Simulation summary

NaBiS2 (space group P2/c) was studied in r²SCAN+rVV10, where its net magnetic moment μ equals 0.00 μ_B/atom.